- Sc₃Se in Cmcm: SevenNet-l3i5 (machine-learned potential) formation energy per atom -0.8 eV atom⁻¹
- Ni₆AlTe₂ in Cm, neutral nickel on the tellurium site (5-fold site), supercell of 36 atoms: r2SCAN mean density of states in a window of roughly ±0.4 eV centred on EF 0.739 states/eV per atom, spin polarisation near the Fermi level -5.15 %, net μ_spin per cell 1.731 μ_B, highest spin magnetic moment among all atomic sites 1.151 μ_B
- ordered RhNiAs₀.₅P₀.₅ in P4mm, antimony-for-arsenic substitution, 1 of 4 replaced: MS1 (remark: doubtful: it includes the strain energy of another functional's geometry) substitutional energy 0.7 eV
- Cs2ZrO3 in Cmcm, Sc substituting for Zr, 1 in 6: r2SCAN net μ_spin per cell 1 μ_B, highest spin magnetic moment among all atomic sites 0.682 μ_B
- K2Pd3Te4 in Fmmm: LDA (remark: doubtful: it includes the strain energy of another functional's geometry) formation energy per atom -0.6 eV atom⁻¹
- SrMgSe2 in R-3m, (11-20) surface, 10.3 Å film: r2SCAN calculated direct gap Eg,dir 2.072 eV
- NbSe5 in Cmcm, sheet, 1 layer: rVV10 (remark: doubtful) electron work function 4.5 eV
- UCuSb₂ (100) surface in P4/nmm, 4.3 Å slab: PBEsol surface energy per unit area 1.0 J/m^2